We ran r2SCAN meta-GGA on the (101) surface of TmRhGe [Pnma] (remark: on (101), nearest to Rh) and found that its energy of CH4's fragments side by side in r2SCAN is -0.87 eV.
We ran r2SCAN meta-GGA on the (010) surface of MgAl2SiN4 [Pmn21] (remark: on (010), C next to Mg, H to N) and found that its energy of CH4's fragments side by side in r2SCAN is -0.45 eV.
When the Sc₅Si₆(010) surface [Cmmm] is calculated with r2SCAN meta-GGA (remark: on the second side of (010), nearest to Sc), the energy of CH4's fragments side by side in r2SCAN is 0.44 eV.
When the InPt₂Sc₂(101) surface [P4₂/mnm] is calculated with r2SCAN meta-GGA (remark: on (101), nearest to Pt), the energy of CH4's fragments side by side in r2SCAN is 0.23 eV.
We ran r2SCAN meta-GGA on the Sr₂Ge(101̄0) surface [P6̄2m] (remark: on (10−10), C next to Sr, H to Ge) and found that its energy of CH4's fragments side by side in r2SCAN is -0.29 eV.
We ran r2SCAN meta-GGA on the SrO(112̄16) surface [P6₃/mmc] (remark: on (1 1 −2 16), C next to Sr, H to O) and found that its energy of CH4's fragments side by side in r2SCAN is -0.09 eV.
When the (100) surface of Rh5Ge3 [Pbam] is calculated with r2SCAN meta-GGA (remark: on (100), nearest to Rh), the energy of CH4's fragments side by side in r2SCAN is 0.30 eV.
We ran r2SCAN meta-GGA on the Rh₂ThAs(101̄) surface [P2₁/c] (remark: on (10−1), next to Rh and Th) and found that its energy of CH4's fragments side by side in r2SCAN is -0.07 eV.
We ran r2SCAN meta-GGA on the In₆Pd₄IrLi₅(110) surface [F4̄3m] (remark: on (110), C next to Li, H to Ir) and found that its energy of CH4's fragments side by side in r2SCAN is 0.64 eV.
We ran r2SCAN meta-GGA on the (001) surface of Na17BaMg18RhBi17 [Cm] (remark: on the Na8Ba side of (001), C next to Ba, Na and Rh, H to Mg and Rh) and found that its energy of CH4's fragments side by side in r2SCAN is -0.37 eV.
When the Sn₃Zr₂Y₃(0001) surface [P6₃/mcm] is calculated with r2SCAN meta-GGA (remark: on (0001), C next to Zr, H to Y and Zr), the energy of CH4's fragments side by side in r2SCAN is -0.76 eV.
We ran r2SCAN meta-GGA on the GaIrTb(101) surface [Pnma] (remark: on (101), nearest to Ir and Tb) and found that its energy of CH4's fragments side by side in r2SCAN is -0.20 eV.